{"compound": "amorphous multicomponent oxide with In, Ga and Zn cations in a mole ratio of 2:1:1", "system": "O atom (bonded to 2 In, 1 Ga and 1 Zn; 2.89 Å from the defect) at interstitial H (charge -1; as H on metal; nearest metals Ga at 1.8 Å, In at 2.0 Å, Zn at 2.5 Å, In at 3.1 Å and Ga at 3.2 Å)", "method": "LAK on r²SCAN geometries", "remark": "such values missed their lab check; a learned potential made the glass; usually not the lowest form at this charge", "oxygen-17 quadrupolar coupling C_Q [MHz]": -2.75}
{"compound": "amorphous oxide of In and Zn in the atomic ratio 1:1", "system": "O atom (bonded to 3 In and 1 Zn; 2.91 Å from the defect) at an O vacancy holding one H (charge +1; as H on metal; the missing O was bonded to 4 In; nearest metals In at 2.1 Å, In at 2.1 Å, In at 2.4 Å, In at 2.5 Å and In at 3.6 Å)", "method": "HSE06 on r²SCAN geometries", "remark": "such values missed their lab check; a learned potential made the glass", "oxygen-17 quadrupolar coupling C_Q [MHz]": 1.31}
{"compound": "amorphous multicomponent oxide with In, Ga and Zn cations in a mole ratio of 1:3:2", "system": "O atom (neighbours Ga at 1.83 Å (which has 4 O), Ga at 1.84 Å (5 O), Zn at 1.98 Å (4 O); 3.17 Å from the defect) at an O vacancy holding one H (charge +1; as H on metal; the missing O was bonded to 1 In and 2 Ga; nearest metals Ga at 1.8 Å, In at 2.1 Å, Ga at 2.8 Å, Ga at 3.2 Å and Ga at 3.2 Å)", "method": "DFT (r2SCAN)", "remark": "such values missed their lab check; a learned potential made the glass; the sign means little, as η is near 1", "oxygen-17 quadrupolar coupling C_Q [MHz]": -3.91, "asymmetry parameter of the nuclear quadrupole interaction": 1}
{"compound": "amorphous oxide of Ga and Zn in the atomic ratio 5:1", "system": "O atom (bonded to 2 Ga and 1 Zn; 3.03 Å from the defect) at an O vacancy holding one H (charge +1; as H on metal; the missing O was bonded to 2 Ga and 2 Zn; nearest metals Ga at 1.9 Å, Zn at 2.0 Å, Zn at 2.3 Å, Ga at 2.4 Å and Ga at 3.2 Å)", "method": "LAK on r²SCAN geometries", "remark": "such values missed their lab check; a learned potential made the glass", "oxygen-17 quadrupolar coupling C_Q [MHz]": 3.32}